DFT results

1. the aqueous oxidation of the Ge-H bond of GeH(GeH3)F-H (a cluster model of germanium) by HO2⁻, 3 further explicit waters, etchant at 1 mol/L, multistep oxidation: B3LYP-D4/C-PCM (remark: this method missed its lab check; ωB97M-V's barriers for Ge and SiGe are far above those from measured etch rates) Gibbs energy rise at 25 °C (between the two points that set ωB97M-V's barrier) 97.1 kJ/mol
2. aqueous cleavage of the Si-Si bond of SiH3-SiH3 (a cluster model of silicon) by HF with acetic acid, 3 additional explicit water molecules, 1 M preassociated etchant, direct pathway without adduct formation: B3LYP-D4/C-PCM (remark: this method missed its lab check) Gibbs energy rise at 25 °C (between the two points that set ωB97M-V's barrier) 122.7 kJ/mol
3. aqueous-phase Si–O bond cleavage by H2O in a Si(CH3)2F-OSiH3 cluster model of low-k organosilicate glass, 3 additional explicit water molecules, pure water, associative mechanism: B3LYP-D4/C-PCM (remark: this method missed its lab check; a lower path may exist) Gibbs energy rise at 25 °C (between the two points that set ωB97M-V's barrier) 112.0 kJ/mol
4. aqueous cleavage of the Si-Cl bond of Si(OSiH3)(OH)2-Cl (a cluster model of SiO2 with leftover Cl) by acid hydrolysis with H3O⁺, 3 extra explicit H2O, [etchant] = 1 M, associative pathway: B3LYP-D4/C-PCM (remark: this method missed its lab check; probably too high, as the hydronium must stay beside the bond) Gibbs energy rise at 25 °C (between the two points that set ωB97M-V's barrier) 64.3 kJ/mol
5. aqueous cleavage of the Si-N bond of Si(OH)3-NHSiH3 (a cluster model of silicon nitride) by NH2OH (by its O), 3 extra explicit H2O, [etchant] = 1 M, associative pathway: B3LYP-D4/C-PCM (remark: this method missed its lab check; ωB97M-V's Si-N barriers are far below those from measured etch rates) Gibbs energy rise at 25 °C (between the two points that set ωB97M-V's barrier) 79.9 kJ/mol
6. Si–Si bond rupture on H₂O attack in aqueous medium (silicon represented by the cluster SiH2(SiH3)–SiH3), pure water, 3 explicit water molecules added, direct reaction, no adduct formed: B3LYP-D4/C-PCM (remark: this method missed its lab check) Gibbs energy rise at 25 °C (between the two points that set ωB97M-V's barrier) 144.8 kJ/mol
7. aqueous-phase Si–N bond breaking by H3PO4 in silicon nitride modeled by the Si(NH2)3-N(SiH3)2 cluster, 3 extra explicit H2O, [etchant] = 1 M, associative pathway: B3LYP-D4/C-PCM (remark: this method missed its lab check; probably overstates the barrier, as another protonated group would leave first; ωB97M-V's Si-N barriers are far below those from measured etch rates) Gibbs energy rise at 25 °C (between the two points that set ωB97M-V's barrier) 61.3 kJ/mol
8. aqueous cleavage of the Si-C bond of Si(OH)3-C2H5 (a cluster model of a low-k film, as made or after a plasma) by OH⁻, 3 extra explicit H2O, [etchant] = 1 M, associative pathway: B3LYP-D4/C-PCM (remark: this method missed its lab check) Gibbs energy rise at 25 °C (between the two points that set ωB97M-V's barrier) 167.2 kJ/mol
9. hydrolysis of the Si–N bond in the silicon nitride cluster model Si(NH2)2(OH)-N(SiH3)2 by water in aqueous solution, 3 additional explicit water molecules, pure water, associative mechanism: B3LYP-D4/C-PCM (remark: this method missed its lab check; probably overstates the barrier, as another protonated group would leave first; ωB97M-V's Si-N barriers are far below those from measured etch rates) Gibbs energy rise at 25 °C (between the two points that set ωB97M-V's barrier) 77.1 kJ/mol
10. Si–O bond scission in Si(CH3)(OH)2-OSiH3, a molecular model of low-k organosilicate glass, via acidic hydrolysis with H3O⁺ in water, 3 extra explicit H2O, [etchant] = 1 M, associative pathway: B3LYP-D4/C-PCM (remark: this method missed its lab check; probably too high, as the hydronium must stay beside the bond) Gibbs energy rise at 25 °C (between the two points that set ωB97M-V's barrier) 97.6 kJ/mol
11. reaction Si(SiH3)(OH)F-SiH3 + HF (Si-Si cleavage, aqueous, Si cluster model), 3 extra explicit H2O, [etchant] = 1 M, associative pathway: B3LYP-D4/C-PCM (remark: this method missed its lab check) Gibbs energy rise at 25 °C (between the two points that set ωB97M-V's barrier) 95.9 kJ/mol
12. the aqueous cleavage of the Ge-Cl bond of Ge(OH)3-Cl by HF2⁻, 3 further explicit waters, etchant at 1 mol/L, associative path: B3LYP-D4/C-PCM (remark: this method missed its lab check) Gibbs energy rise at 25 °C (between the two points that set ωB97M-V's barrier) 23.7 kJ/mol
13. the aqueous cleavage of the Si-O bond of Si(OSi(OH)3)2(OH)-OSi(OH)3 (a cluster model of SiO2) by HF2⁻, 3 further explicit waters, etchant at 1 mol/L, associative path: B3LYP-D4/C-PCM (remark: this method missed its lab check) Gibbs energy rise at 25 °C (between the two points that set ωB97M-V's barrier) 59.1 kJ/mol
14. splitting of the Si–N linkage of Si(OH)3-NH2 (a molecular model of silicon nitride) by a pair of HF molecules in aqueous media, 3 more waters included explicitly, 1 mol dm⁻³ etchant with its components already associated, proceeds associatively: B3LYP-D4/C-PCM (remark: this method missed its lab check; ωB97M-V's Si-N barriers are far below those from measured etch rates) Gibbs energy rise at 25 °C (between the two points that set ωB97M-V's barrier) 13.2 kJ/mol
15. breaking of the Si–C bond in Si(CH2SiH3)2(OH)-CH2SiH3 (model cluster for SiC or SiCO) by aqueous HF, dissociative mechanism, 3 additional explicit waters, etchant concentration 1 mol/L: B3LYP-D4/C-PCM (remark: this method missed its lab check) Gibbs energy rise at 25 °C (between the two points that set ωB97M-V's barrier) 153.1 kJ/mol
16. the aqueous oxidation of the Si-Ge bond of SiH2(GeH3)-GeH3 (a cluster model of SiGe) by peracetic acid, 3 further explicit waters, etchant at 1 mol/L, one-step oxidation: B3LYP-D4/C-PCM (remark: this method missed its lab check; ωB97M-V's barriers for Ge and SiGe are far above those from measured etch rates) Gibbs energy rise at 25 °C (between the two points that set ωB97M-V's barrier) 106.7 kJ/mol
17. Si–O bond cleavage by aqueous H2PO4⁻ in the low-k organosilicate cluster model Si(OSiH3)2(CH3)-OSiH3, 3 extra explicit H2O, [etchant] = 1 M, associative pathway: B3LYP-D4/C-PCM (remark: this method missed its lab check) Gibbs energy rise at 25 °C (between the two points that set ωB97M-V's barrier) 81.1 kJ/mol
18. ring opening of SiF2O(SiH2O) (a cluster model for strained SiO2) by HF in water at the Si–O bond of SiF2-O, 3 extra explicit H2O, [etchant] = 1 M, associative pathway: B3LYP-D4/C-PCM (remark: this method missed its lab check; rough, as its top isn't a saddle) Gibbs energy rise at 25 °C (between the two points that set ωB97M-V's barrier) 26.8 kJ/mol
19. hydrolysis of the Hf–O bond in the HfO2 cluster model Hf(OH)3-OHf(OH)3 by H2O in aqueous solution, hydrolytic cleavage in neat water with 3 additional explicit waters: B3LYP-D4/C-PCM (remark: this method missed its lab check; the metal has fewer neighbors than in many solids, so may react far more easily than its film; the metal may hold too few waters; ωB97M-V's barriers on metals are below measured ones; forms with a further bridge, which can be much lower, were left out) Gibbs energy rise at 25 °C (between the two points that set ωB97M-V's barrier) 52.5 kJ/mol
20. the aqueous cleavage of the Hf-O bond of Hf(OH)3-OAl(OH)2(H2O) (a cluster model of doped or mixed HfO2) by HCl, 3 further explicit waters, etchant at 1 mol/L, its parts already together, a path on which the metal first binds the new group: B3LYP-D4/C-PCM (remark: this method missed its lab check; the metal has fewer neighbors than in many solids, so may react far more easily than its film; the metal may hold too few waters; ωB97M-V's barriers on metals are below measured ones; forms with a further bridge, which can be much lower, were left out) Gibbs energy rise at 25 °C (between the two points that set ωB97M-V's barrier) 63.0 kJ/mol
21. H3O⁺-mediated Si–O bond hydrolysis in Si(OH)2F–OSiH3 (SiO2 cluster model) in aqueous solution, 6 extra explicit H2O, [etchant] = 1 M, associative pathway: B3LYP-D4/C-PCM (remark: this method missed its lab check; probably too high, as the hydronium must stay beside the bond) Gibbs energy rise at 25 °C (between the two points that set ωB97M-V's barrier) 63.4 kJ/mol
22. aqueous cleavage of the Si-N bond of Si(NH2)2(OH)-NHSiH3 (a cluster model of silicon nitride) by water (helped by NH4⁺), 3 extra explicit H2O, [etchant] = 1 M, associative pathway: B3LYP-D4/C-PCM (remark: this method missed its lab check; ωB97M-V's Si-N barriers are far below those from measured etch rates) Gibbs energy rise at 25 °C (between the two points that set ωB97M-V's barrier) 48.9 kJ/mol
23. water-induced Ge–H bond rupture in GeH(SiH3)2–H, a cluster model for SiGe, in aqueous solution, pure water, 3 explicit water molecules added, direct reaction, no adduct formed: B3LYP-D4/C-PCM (remark: this method missed its lab check; ωB97M-V's barriers for Ge and SiGe are far above those from measured etch rates) Gibbs energy rise at 25 °C (between the two points that set ωB97M-V's barrier) 190.1 kJ/mol
24. Si–O bond cleavage in Si(OH)2F-OSi(OH)3 (a cluster model of SiO2) by OH⁻ in aqueous solution, no further explicit waters, etchant at 1 mol/L, associative path: B3LYP-D4/C-PCM (remark: this method missed its lab check; with so few waters the separated reactants lie too high, so the etchant seems too reactive) Gibbs energy rise at 25 °C (between the two points that set ωB97M-V's barrier) 30.5 kJ/mol
25. attack of OH⁻, accompanied by N(CH3)4⁺, that cleaves the Si–Ge bond of SiH2(GeH3)-GeH3 (a molecular model of SiGe) in water, 3 more waters included explicitly, 1 mol dm⁻³ etchant with its components already associated, proceeds associatively: B3LYP-D4/C-PCM (remark: this method missed its lab check; a structure keeps a stray imaginary mode; the vibrations don't confirm a saddle; ωB97M-V's barriers for Ge and SiGe are far above those from measured etch rates) Gibbs energy rise at 25 °C (between the two points that set ωB97M-V's barrier) 61.1 kJ/mol
26. Ge–Ge bond rupture on H₂O attack in aqueous medium (germanium represented by the cluster GeH(GeH3)(OH)–GeH3), pure water, 3 explicit water molecules added, direct reaction, no adduct formed: B3LYP-D4/C-PCM (remark: this method missed its lab check; ωB97M-V's barriers for Ge and SiGe are far above those from measured etch rates) Gibbs energy rise at 25 °C (between the two points that set ωB97M-V's barrier) 146.8 kJ/mol
27. Ge–Ge bond rupture on H₂O attack in aqueous medium (germanium represented by the cluster GeH(GeH3)F–GeH3), 3 additional explicit water molecules, pure water, associative mechanism: B3LYP-D4/C-PCM (remark: this method missed its lab check; ωB97M-V's barriers for Ge and SiGe are far above those from measured etch rates) Gibbs energy rise at 25 °C (between the two points that set ωB97M-V's barrier) 151.5 kJ/mol
28. oxidative attack of H2O2 together with HCl on the Si–Si bond of the silicon model cluster SiH(SiH3)2-SiH3 in water, 3 additional explicit water molecules, 1 M preassociated etchant, single-step oxidation: B3LYP-D4/C-PCM (remark: this method missed its lab check) Gibbs energy rise at 25 °C (between the two points that set ωB97M-V's barrier) 124.3 kJ/mol
29. the aqueous cleavage of the Si-O bond of SiH(OSiH3)2-OSiH3 (a cluster model of hydrogen silsesquioxane) by water (helped by H3PO4), 3 further explicit waters, etchant at 1 mol/L, associative path: B3LYP-D4/C-PCM (remark: this method missed its lab check) Gibbs energy rise at 25 °C (between the two points that set ωB97M-V's barrier) 84.0 kJ/mol
30. wet-chemical oxidation of the Ge-H bond in Ge(GeH3)3-H (cluster model for Ge) with aqueous PAA (peracetic acid), oxidation in a single elementary step, 1 molar etchant, 3 more waters included explicitly: B3LYP-D4/C-PCM (remark: this method missed its lab check; B3LYP-D4 and ωB97M-V disagree, so the saddle may be misplaced; ωB97M-V's barriers for Ge and SiGe are far above those from measured etch rates) Gibbs energy rise at 25 °C (between the two points that set ωB97M-V's barrier) 81.8 kJ/mol
31. Si–N bond cleavage in Si(OH)3-NHBH2 (a cluster model of SiBN) by HF2⁻ in aqueous solution, 3 extra explicit H2O, [etchant] = 1 M, associative pathway: B3LYP-D4/C-PCM (remark: this method missed its lab check; ωB97M-V's Si-N barriers are far below those from measured etch rates) Gibbs energy rise at 25 °C (between the two points that set ωB97M-V's barrier) 82.7 kJ/mol
32. acid attack by aqueous H3O⁺ on the silicon nitride model cluster Si(OH)3-NHSi(OH)3 with hydrolysis of its Si–N bond, 3 extra explicit H2O, [etchant] = 1 M, associative pathway: B3LYP-D4/C-PCM (remark: this method missed its lab check; ωB97M-V's Si-N barriers are far below those from measured etch rates) Gibbs energy rise at 25 °C (between the two points that set ωB97M-V's barrier) 42.7 kJ/mol